Computed values

rVV10 run on monoclinic C22H17N (C2) finished: calculated bandgap = 2.70 eV
PBEsol run on orthorhombic Ba2HgAs2 (Cmc21), biaxial ε∥ = -1.6%, (001) plane (remark: doubtful: the gap is so narrow that the bands may be crossed or inverted) finished: calculated bandgap = 0.10 eV
r²SCAN run on tetragonal Co2PtPd (P4/mmm), -1% [001] uniaxial strain finished: calculated bandgap = 0.00 eV
HSE06 run on trigonal Ba3Ta2CrO9 (P-3m1), +2% [0001] uniaxial strain finished: calculated bandgap = 0.00 eV
HSE12+SOC run on orthorhombic perovskite SrMoO3 (Imma), -0.75% [001] uniaxial strain finished: calculated bandgap = 0.00 eV
r²SCAN run on hexagonal AlV3C2N2 (P-6m2) finished: calculated bandgap = 0.00 eV
HSE06 run on SiTe (Cmc21), +1.5% uniaxial strain along [001] finished: calculated bandgap = 0.77 eV [observed: unstrained SiTe (amorphous): optical gap = 1.24 eV (mobility edge to mobility edge transition, pump-probe reflectivity)]
PBEsol+U run on tetragonal ErAgTe2 (P-421m), pressure: 4 GPa finished: calculated bandgap = 0.19 eV